First-principles data

Calculations on CuTaWO6 (P-42_1m, No. 113) with r2SCANh yield a theoretical band gap of 1.94 eV. Calculations on Ni2FeNbO6 (R3, No. 146) with r2SCAN+U yield a largest atomic moment of 3.91 μB, a magnetisation of 0.00 T and a lead of parallel spins over the best other order of -33 meV per magnetic atom. Calculations on CrF (Pnma, No. 62) with r2SCAN+U yield a net magnetic moment of 0.00 μB per atom. Calculations on a (30-2)-oriented Fe5Co2Al7 surface (P2/m, No. 10) with r2SCAN yield a surface energy of 2.14 J/m². Calculations on In2Ti2VS6 (P-31m, No. 162) (j: 0.2, double counting: fixed, bands: pbesol, kelvin: 600) with PBEsol+DMFT at 600 K with J = 0.2 eV and a fixed double counting yield a magnetic ions' share of the states at the poorer edge of the gap by DMFT, taken as 0 if there is no gap or a wide band sets it of 0.00 %. With r2SCAN+rVV10, we obtain for HgReO3 (P-1, No. 2) a volume of 15.8 Å³ per atom. With r2SCAN+U, we obtain for LiAlMo4O8 (P6_3mc, No. 186) a density of 5.75 g/cm³ and an energy above competing phases of 28 meV/atom. Calculations on MgGa2TiO6 (Imma) with r2SCAN yield a density of 4.82 g/cm³, an energy above competing phases of 62 meV/atom and a cohesive energy of 5.52 eV/atom. With r2SCAN, we obtain for Hf6V2Ge (P-6m2, No. 187) (non-spin-polarized) a formation energy of -0.14 eV per atom. With PBEsol+DMFT at 600 K with a fixed double counting, we obtain for Cr3TaSe8 (P6_3/mmc, No. 194) (double counting: fixed, bands: pbesol, kelvin: 600) a magnetic ions' share of the states at the poorer edge of the gap by DMFT, taken as 0 if there is no gap or a wide band sets it of 0.00 %. Calculations on BaNi2Cl6 (Fd-3m, No. 227) with r2SCAN+U yield a largest atomic moment of 1.65 μB, a magnetisation of 0.00 T and a lead of parallel spins over the best other order of -24 meV per magnetic atom. Calculations on Sc2Mg3Co3 (R-3m, No. 166) with r2SCAN yield a formation energy of -0.04 eV per atom. Calculations on LaNbF7 (P2_1/c, No. 14) with r2SCAN+rVV10 yield a density of 5.21 g/cm³, an energy above competing phases of 0 meV/atom and a cohesive energy of 5.76 eV/atom. With r2SCAN, we obtain for CuSc2Te2F4 (Pmma, No. 51) a net magnetic moment of 0.00 μB per atom. Calculations on Sn3O5 (Pmn2_1, No. 31) with r2SCAN+rVV10 yield a volume of 13.9 Å³ per atom. With PBEsol, we obtain for Be19B2C9 (P63mc) a net magnetic moment of 0.00 μB per atom. Calculations on VOSe (P1, No. 1) with r2SCAN+rVV10 yield a volume of 15.8 Å³ per atom. Calculations on Na3Sr5Nb4V4O24 (P1) with r2SCAN yield a density of 5.10 g/cm³, an energy above competing phases of 24 meV/atom and a cohesive energy of 6.06 eV/atom. Calculations on Cu2Co3O5 (P3m1, No. 156) with r2SCAN+U yield a formation energy of -1.05 eV per atom. Calculations on TaN2 (C2/m, No. 12) with r2SCAN+rVV10 yield a theoretical least direct gap of 0.48 eV. With r2SCAN+rVV10, we obtain for Cu2MgGeSe4 (I-4, No. 82) a shear modulus of 25 GPa and a Young's modulus of 66 GPa. With r2SCAN, we obtain for Y2ScZrO5N (R3m, No. 160) a volume of 13.8 Å³ per atom. With r2SCAN, we obtain for Y3WN5 (P4/nmm, No. 129) a density of 6.23 g/cm³, an energy above competing phases of 40 meV/atom and a cohesive energy of 6.43 eV/atom. With r2SCAN+rVV10, we obtain for LaScC2 (Pm, No. 6) a density of 4.91 g/cm³, an energy above competing phases of 107 meV/atom, a cohesive energy of 6.33 eV/atom and a states at Fermi level of 0.43 per eV per atom. With r2SCAN, we obtain for Mg3ScAlN4 (P6_3mc, No. 186) a formation energy of -1.23 eV per atom. Calculations on CrNb11O12 (I4/mmm, No. 139) with r2SCAN yield a shear modulus of 150 GPa and a Young's modulus of 376 GPa. Calculations on NaBaAlO3 (C2/c, No. 15) with r2SCAN yield a theoretical band gap of 3.80 eV. With r2SCAN+rVV10, we obtain for GeTa2O7 (C2/c, No. 15) a density of 8.32 g/cm³, an energy above competing phases of 45 meV/atom and a cohesive energy of 6.79 eV/atom. With HSE06, we obtain for Na2SiH6 (P-3m1, No. 164) a theoretical least direct gap of 2.52 eV. Calculations on NbInSn (P2_1/c, No. 14) with r2SCAN yield a density of 8.03 g/cm³, an energy above competing phases of 50 meV/atom, a cohesive energy of 4.11 eV/atom and a states at Fermi level of 0.29 per eV per atom. Calculations on Sr5PtC2S2 (Cm, No. 8) with r2SCAN yield a volume of 28.3 Å³ per atom. With r2SCAN, we obtain for MgNb2O4 (Pnnm, No. 58) a density of 5.83 g/cm³, an energy above competing phases of -10 meV/atom and a cohesive energy of 6.46 eV/atom.